When Hg4SSe2Te (#25) is calculated with PET-OMAD-S (machine-learned potential), the VRH shear modulus G is 12.78 GPa, the Young's modulus (Voigt–Reuss–Hill average) is 35.22 GPa, the Poisson's ratio from the Hill-averaged bulk and shear moduli is 0.377, the polycrystalline P-wave velocity is 2.856 km s⁻¹, the polycrystalline transverse sound velocity is 1.268 km s⁻¹ and the ΘD (elastic) is 138.3 K.

When Ga7As4Sb3 (R3m) is calculated with PBEsol, the VRH shear modulus G is 34.66 GPa, the Young's modulus (Voigt–Reuss–Hill average) is 87.08 GPa, the elastic constant C11 is 109.4 GPa, the elastic constant C12 is 37.96 GPa, the elastic constant C13 is 29.80 GPa and the elastic constant C33 is 121.6 GPa.

We ran PET-OMAD-S (machine-learned potential) on Ru2AlSn (#123) and found that its VRH shear modulus G is 98.96 GPa, its Young's modulus (Voigt–Reuss–Hill average) is 254.6 GPa, its highest zone-center phonon frequency of the computed cell is 282.8 cm^-1, its formation energy referenced to the Pm-3m phases of RuAl and RuSn is -10.38 meV per atom, its Poisson's ratio from the Hill-averaged bulk and shear moduli is 0.287 and its polycrystalline P-wave velocity is 5.806 km s⁻¹.

We ran PBEsol on Rb2TeO2F4 (#87) and found that its VRH shear modulus G is 6.10 GPa, its Young's modulus (Voigt–Reuss–Hill average) is 15.75 GPa, its elastic constant C11 is 19.60 GPa, its elastic constant C12 is 8.46 GPa and its elastic constant C13 is 8.41 GPa.

We ran PET-MAD-S 1.6 (machine-learned potential) on RbKGaF5 (#47) and found that its VRH shear modulus G is 16.26 GPa, its Young's modulus (Voigt–Reuss–Hill average) is 41.28 GPa, its Poisson's ratio from the Hill-averaged bulk and shear moduli is 0.269, its polycrystalline P-wave velocity is 3.900 km s⁻¹, its polycrystalline transverse sound velocity is 2.192 km s⁻¹ and its ΘD (elastic) is 278.4 K.

When NaRbK2OI2 (#107) is calculated with SevenNet-l3i5 (machine-learned potential), the VRH shear modulus G is 3.58 GPa, the Young's modulus (Voigt–Reuss–Hill average) is 9.90 GPa, the elastic constant C11 is 24.95 GPa, the elastic constant C12 is 6.45 GPa, the elastic constant C13 is 8.86 GPa and the elastic constant C33 is 26.09 GPa.

We ran PET-OMAD-S (machine-learned potential) on Ag2InGaSSe3 (P1) and found that its VRH shear modulus G is 15.76 GPa, its Young's modulus (Voigt–Reuss–Hill average) is 43.00 GPa, its highest zone-center phonon frequency of the computed cell is 316.0 cm^-1, its formation energy referenced to the C2 phases of Ag2In2SSe3 and Ag2Ga2SSe3 is 0.361 meV per atom, its Poisson's ratio from the Hill-averaged bulk and shear moduli is 0.364 and its polycrystalline P-wave velocity is 3.631 km s⁻¹.

We ran PET-OMat-S (machine-learned potential) on Sr2Au2ZnSi5 (#38) and found that its VRH shear modulus G is 29.15 GPa, its Young's modulus (Voigt–Reuss–Hill average) is 76.77 GPa, its highest zone-center phonon frequency of the computed cell is 346.2 cm^-1, its formation energy referenced to the I4mm phases of SrAuZn3 and SrAuSi3 is 19.45 meV per atom, its Poisson's ratio from the Hill-averaged bulk and shear moduli is 0.317 and its polycrystalline P-wave velocity is 4.127 km s⁻¹.

When CuGeF6 (P-1) is calculated with PBEsol, the VRH shear modulus G is 26.82 GPa, the Young's modulus (Voigt–Reuss–Hill average) is 62.41 GPa, the largest on-site spin moment is 0.750 μB, the Poisson's ratio from the Hill-averaged bulk and shear moduli is 0.163, the polycrystalline P-wave velocity is 3.930 km s⁻¹ and the polycrystalline transverse sound velocity is 2.493 km s⁻¹.

We ran EAM (force field) on MoPt8 (#139) and found that its VRH shear modulus G is 55.92 GPa, its Young's modulus (Voigt–Reuss–Hill average) is 156.6 GPa, its elastic constant C11 is 350.5 GPa, its elastic constant C12 is 198.6 GPa, its elastic constant C13 is 234.5 GPa and its elastic constant C33 is 308.7 GPa.

We ran PBEsol on AcLu3O6 (#8) and found that its VRH shear modulus G is 49.49 GPa, its Young's modulus (Voigt–Reuss–Hill average) is 133.2 GPa, its highest zone-center phonon frequency of the computed cell is 602.5 cm^-1, its formation energy referenced to the P-3m1 phases of Ac2O3 and Lu2O3 is 38.27 meV per atom, its Poisson's ratio from the Hill-averaged bulk and shear moduli is 0.345 and its polycrystalline P-wave velocity is 4.554 km s⁻¹.

We ran PBEsol on BaSrHf3Se8 (#8) and found that its VRH shear modulus G is 14.62 GPa, its Young's modulus (Voigt–Reuss–Hill average) is 39.51 GPa, its Poisson's ratio from the Hill-averaged bulk and shear moduli is 0.351, its polycrystalline P-wave velocity is 3.214 km s⁻¹ and its polycrystalline transverse sound velocity is 1.541 km s⁻¹.

We ran HSE06 on NbCoPdSi2 (#119) (remark: doubtful) and found that its VRH shear modulus G is 60.41 GPa, its Young's modulus (Voigt–Reuss–Hill average) is 163.5 GPa, its elastic constant C11 is 225.8 GPa, its elastic constant C12 is 179.6 GPa, its elastic constant C13 is 142.9 GPa and its elastic constant C33 is 288.4 GPa.

We ran AM05 on SrCaAgP (#216) and found that its VRH shear modulus G is 26.38 GPa, its Young's modulus (Voigt–Reuss–Hill average) is 66.52 GPa, its elastic constant C11 is 98.69 GPa, its elastic constant C12 is 20.18 GPa, its elastic constant C44 is 20.12 GPa and its Poisson's ratio from the Hill-averaged bulk and shear moduli is 0.261.

When MgAgP (P4/nmm) is calculated with PET-MAD-S 1.6 (machine-learned potential), the VRH shear modulus G is 35.46 GPa, the Young's modulus (Voigt–Reuss–Hill average) is 93.17 GPa, the elastic constant C11 is 136.0 GPa, the elastic constant C12 is 45.99 GPa, the elastic constant C13 is 64.89 GPa and the elastic constant C33 is 128.2 GPa.

We ran MACE-MPA-0 (machine-learned potential) on In2Ga3Sb3As2 (R3m) and found that its VRH shear modulus G is 22.09 GPa, its Young's modulus (Voigt–Reuss–Hill average) is 57.34 GPa, its elastic constant C11 is 81.73 GPa, its elastic constant C12 is 32.36 GPa, its elastic constant C13 is 26.21 GPa and its elastic constant C33 is 92.29 GPa.